Calculated properties

Pd2InAl3 (Fmm2, #42) by MACE-MPA-0 (machine-learned potential) => volume 17.2 Å³ per atom
TiVMo2N4 (P-6m2, #187) by GGA-PBEsol => density of states within about 0.4 eV of the Fermi level 0.377 states/eV per atom
A15 V3Si (Pm-3n, #223), +0.5% (001) biaxial strain by r²SCAN (remark: doubtful: the average over energy may be far from the value at the Fermi level itself, and can even change the other way) => density of states within about 0.2 eV of the Fermi level 1.367 states/eV per atom
carrollite (CuCo2S4) by DFT-LDA => density of states within about 0.4 eV of the Fermi level 0.502 states/eV per atom